First-principles data

Q: What does r²SCAN+U+rVV10 give for TlCrSnCl6 (P312, trigonal)?
A: The formation energy is -1.22 eV/atom.